Calculated properties

ZrNiP (space group P-6m2) by r²SCAN -> incompressibility 184 GPa
Zr2CuBi3 (space group P-4m2) by r²SCAN -> incompressibility 85 GPa
Hf3Zr3IrBi2 (space group P-62m) by r²SCAN -> incompressibility 121 GPa
In2Cr3F8 (space group P-1) by r2SCAN+U+rVV10 -> incompressibility 17 GPa